First-principles data

When tetragonal CoPtCu2 in P4mm, tetragonal is calculated with PBEsol, the elastic constant C12 is 122.8 GPa, the elastic constant C13 is 176.3 GPa, the elastic constant C33 is 224.1 GPa, the elastic constant C44 is 126.5 GPa, the largest spin moment on one atom is 1.718 μB and the Poisson's ratio (Hill average) is 0.318.
When tetragonal FePd2Au in P4/mmm, tetragonal is calculated with r2SCAN (remark: doubtful: it relaxed to a cell whose proportions differ from the given one's by over 8%), the elastic constant C12 is 127.8 GPa, the elastic constant C13 is 158.2 GPa, the elastic constant C33 is 195.2 GPa, the elastic constant C44 is 75.56 GPa, the largest spin moment on one atom is 3.463 μB and the Poisson's ratio (Hill average) is 0.375.
When L12 Co3Pd is calculated with PBEsol, the elastic constant C12 is 171.5 GPa, the elastic constant C44 is 150.4 GPa, the largest spin moment on one atom is 1.757 μB, the Poisson's ratio (Hill average) is 0.284, the longitudinal speed of sound in a polycrystal is 5.982 km/s and the transverse speed of sound in a polycrystal is 3.284 km/s.
When tetragonal NbFeNi2 in I4/mmm, tetragonal is calculated with PBEsol, the elastic constant C12 is 188.4 GPa, the elastic constant C13 is 179.8 GPa, the elastic constant C33 is 338.1 GPa, the elastic constant C44 is 135.2 GPa, the largest spin moment on one atom is 1.699 μB and the Poisson's ratio (Hill average) is 0.309.
When rhombohedral LaFe in R-3m, rhombohedral is calculated with r2SCAN (remark: doubtful: it relaxed to a cell whose proportions differ from the given one's by over 8%), the elastic constant C12 is 20.90 GPa, the elastic constant C13 is 11.80 GPa, the elastic constant C33 is 18.03 GPa, the elastic constant C44 is 11.96 GPa, the largest spin moment on one atom is 2.673 μB and the Poisson's ratio (Hill average) is 0.261.
We ran PBEsol on FePt2Ni in I-4m2 and found that its elastic constant C12 is 217.4 GPa, its elastic constant C13 is 196.6 GPa, its elastic constant C33 is 346.6 GPa, its elastic constant C44 is 113.3 GPa, its largest spin moment on one atom is 3.042 μB and its Poisson's ratio (Hill average) is 0.339.
We ran PBEsol on cubic Co2GaGe in Fm-3m, cubic and found that its elastic constant C12 is 151.5 GPa, its elastic constant C44 is 59.15 GPa, its largest spin moment on one atom is 0.627 μB, its Poisson's ratio (Hill average) is 0.360, its longitudinal speed of sound in a polycrystal is 5.398 km/s and its transverse speed of sound in a polycrystal is 2.527 km/s.
We ran PBEsol on tetragonal WCo2Pt in I-4m2, tetragonal and found that its elastic constant C12 is 253.8 GPa, its elastic constant C13 is 225.1 GPa, its elastic constant C33 is 481.5 GPa, its elastic constant C44 is 161.0 GPa, its largest spin moment on one atom is 0.964 μB and its Poisson's ratio (Hill average) is 0.303.
We ran PBEsol on tetragonal CoPtPdNi in I-4m2, tetragonal and found that its elastic constant C12 is 183.7 GPa, its elastic constant C13 is 189.2 GPa, its elastic constant C33 is 312.8 GPa, its elastic constant C44 is 140.1 GPa, its largest spin moment on one atom is 1.938 μB and its Poisson's ratio (Hill average) is 0.302.
We ran PBEsol on TiCrMnAl in F-43m and found that its elastic constant C12 is 108.6 GPa, its elastic constant C44 is 99.89 GPa, its largest spin moment on one atom is 2.117 μB, its Poisson's ratio (Hill average) is 0.267, its longitudinal speed of sound in a polycrystal is 6.785 km/s and its transverse speed of sound in a polycrystal is 3.827 km/s.
When tetragonal RhCo in P4/mmm, tetragonal is calculated with BEEF-vdW, the elastic constant C12 is 75.86 GPa, the elastic constant C13 is 152.0 GPa, the elastic constant C33 is 258.1 GPa, the elastic constant C44 is 131.6 GPa, the largest spin moment on one atom is 1.901 μB and the Poisson's ratio (Hill average) is 0.292.